Computed values

r2SCAN+rVV10 run on clean p(2×2)-reconstructed Ge(100) surface with asymmetric (buckled) dimers after uptake of 9.4 O atoms/nm², 1.28 nm² cell (remark: a rebuilt layer, which a real surface needn't reach; from a provisional projection) finished: average ICOHP(O–Ge) (added O bound to 2 Ge, one or more of which sit over 0.6 Å above it) = -7.04 eV, bond order (ICOBI) averaged over the bonds from added O to its Ge neighbours (2 bonded, one or more over 0.6 Å higher than the O) = 0.83
rev-vdW-DF2 run on cyclo[C(C(CH2)(CH3))CHCHC(CH3)CHCH](ads) + O(ads) → cyclo[C(C(CH2)2)CHCHC(CH3)CHCH](ads) + OH(ads) on Ru(10-15) (remark: this method missed its lab check) finished: reaction barrier referenced to the separately adsorbed reactants = 1.49 eV